At the DFT-r2SCAN level, Y2MgRh4Si3 in P-4m2 shows a ħω_p (intraband, unscreened) of 3.90 eV, a smallest principal value of unscreened ħω_p of 3.46 eV, a lowest plasmon excitation energy of 17.47 eV, a LSPR quality factor −ε′/ε″ (λ = 633 nm) of 0.00, an opaque-surface solar absorptance α_sol of 41 % and a T_vis of a 10 nm film of 27 %.